Q: What does r²SCAN give for cubic Ir (space group Fm-3m) (compressed along the [111] axis, cell otherwise free to relax) (remark: past the first instability in r2SCAN)?
A: The lowest normal-mode frequency of a small supercell at 10% compression strain (center-of-mass translations omitted, negative for an unstable mode) is -1.26 THz, the lowest normal-mode frequency of a small supercell at 12% compression strain (center-of-mass translations omitted, negative for an unstable mode) is -3.40 THz and the lowest normal-mode frequency of a small supercell at 14% compression strain (center-of-mass translations omitted, negative for an unstable mode) is -4.51 THz.

Q: What does r²SCAN give for cubic Mo (space group Im-3m) (under (110)[1-11] shear, all other stress components relaxed)?
A: The frequency of the softest non-translational phonon mode in a small supercell under 17.5% shear strain (negative values denote imaginary modes) is 3.01 THz.

Q: What does r²SCAN give for cubic Rh (space group Fm-3m) (uniaxial tension along [111] superimposed on a constant hydrostatic pressure of 8 GPa, other stress components relaxed, stress and strain relative to the hydrostatic state) (remark: run without spin, though a magnetic state lies lower at the highest stress; past the first instability in r2SCAN)?
A: The lowest normal-mode frequency of a small supercell at tensile strain ε = 10% (centre-of-mass translations omitted, negative for an unstable mode) is -0.97 THz and the lowest normal-mode frequency of a small supercell at tensile strain ε = 17.5% (centre-of-mass translations omitted, negative for an unstable mode) is -3.32 THz.

Task: estimate the GGA-PBEsol result for cubic Ni (space group Fm-3m) (under (110)[1-10] shear, all other stress components relaxed).
Answer: frequency of the softest non-translational phonon mode in a small supercell under 17.5% shear strain (negative values denote imaginary modes) 1.91 THz

Task: estimate the r²SCAN result for hexagonal B2Zr (space group P6/mmm) (AlB2-type, (0001)[2-1-10] shear, other stress components relaxed) (remark: past the first instability in r2SCAN).
Answer: frequency of the softest non-translational phonon mode in a small supercell under 24.5% shear strain (negative values denote imaginary modes) -2.77 THz

Q: What does r²SCAN give for cubic Ta (space group Im-3m) (under equibiaxial tensile strain in the (111) plane, relaxed along the normal)?
A: The lowest vibrational frequency of a small supercell biaxially strained by 4% (rigid translations removed, imaginary shown as negative) is 0.93 THz and the lowest vibrational frequency of a small supercell biaxially strained by 6% (rigid translations removed, imaginary shown as negative) is 0.20 THz.

Task: estimate the r²SCAN result for tetragonal Si2W (space group I4/mmm) (C11b structure, (110)[1-11] shear at a constant hydrostatic pressure of 4 GPa, other stress components relaxed, stress and strain relative to the hydrostatic state).
Answer: frequency of the softest non-translational phonon mode in a small supercell under 21% shear strain (negative values denote imaginary modes) 0.58 THz

Task: estimate the r²SCAN result for trigonal O2Si (space group P3121) (trigonal α-quartz lattice, (01-11)[2-1-10] shear loading, other strains unconstrained) (remark: the indices depend on the axes' setting, which may be turned 180° about c from the usual one).
Answer: min. optical phonon freq. (Γ point, 28% shear strain, imaginary if < 0) 3.84 THz

Task: estimate the r²SCAN result for LiNbO3 (space group R3c) (LiNbO3-type structure, in biaxial tension in (0001), equal strains in the plane, free along its normal).
Answer: lowest vibrational frequency of a small supercell biaxially strained by 4% (rigid translations removed, imaginary shown as negative) 3.72 THz

Q: What does r²SCAN give for orthorhombic NiSi (space group Pnma) (MnP-type phase, cell edges b < a < c, stretched along [100] with zero transverse and shear stresses)?
A: The lowest normal-mode frequency of a small supercell at tensile strain ε = 3.8% (centre-of-mass translations omitted, negative for an unstable mode) is 3.88 THz.

Task: estimate the r²SCAN result for TiN (space group Fm-3m) (in tension along [100], other stresses relaxed) (remark: past the first instability in r2SCAN).
Answer: lowest normal-mode frequency of a small supercell at tensile strain ε = 10% (centre-of-mass translations omitted, negative for an unstable mode) -2.69 THz and lowest normal-mode frequency of a small supercell at tensile strain ε = 12.5% (centre-of-mass translations omitted, negative for an unstable mode) -6.32 THz

Task: estimate the r²SCAN result for cubic CoSi2 (space group Fm-3m) (CaF2-type, under uniaxial tensile stress along [221]).
Answer: lowest normal-mode frequency of a small supercell at tensile strain ε = 7.5% (centre-of-mass translations omitted, negative for an unstable mode) 2.40 THz